BaAu4 [C2/m] / r2SCAN meta-GGA / N(EF) with SOC: 0.26 per eV per atom
La2In2Ge [Cmcm] / r2SCAN meta-GGA / La 5d contribution to N(EF) in states per eV per La atom: 0.72 / La 4f contribution to N(EF) in states per eV per La atom: 0.065 / In 5s contribution to N(EF) in states per eV per In atom: 0.021 / In 5p contribution to N(EF) in states per eV per In atom: 0.22 / Ge 4s contribution to N(EF) in states per eV per Ge atom: 0.005 / Ge 4p contribution to N(EF) in states per eV per Ge atom: 0.12
NaLuAs2O7 [C2] / r2SCAN meta-GGA / E_hull: 5 meV per atom / cohesive energy: 4.97 eV atom⁻¹ / volumetric mass density: 4.97 g/cc
KBeVTe3 [P21/m] / r2SCAN+rVV10 / VBM offset between the two spin channels: 0.24 eV / conduction band edge splitting ΔEc between spin channels: 0.98 eV
Zr3Pt3ZnAl2 [Amm2] / r2SCAN meta-GGA / average atomic basin volume of zirconium from Bader analysis: 13.7 Å3 / average atomic basin volume of platinum from Bader analysis: 28.8 Å3 / average atomic basin volume of zinc from Bader analysis: 14.7 Å3 / average atomic basin volume of aluminum from Bader analysis: 8.1 Å3
Ca3Ni2Sn4 [C2/m] / r2SCAN meta-GGA / mean interband ε″ (800–2500 nm): 23
Ta2Co3Ru [P63/mmc] / r2SCAN meta-GGA / EFG tensor eigenvalue Vzz for Ta: -1.06 ×10²¹ V/m² / (Vxx − Vyy)/Vzz at the Ta site: 0.27 / Ta quadrupolar coupling magnitude: 80.9 MHz / highest Ta NQR frequency: 17.2 MHz / EFG tensor eigenvalue Vzz for Co: 2.25 ×10²¹ V/m² / (Vxx − Vyy)/Vzz at the Co site: 0.14
La6Mg2ON [Fm-3m] / r2SCAN+rVV10 / unscreened plasma frequency: 4.04 eV / root-mean-square Fermi velocity: 4.75 ×10⁵ m/s / ρ0λ product: 14.8 ×10⁻¹⁶ Ω m²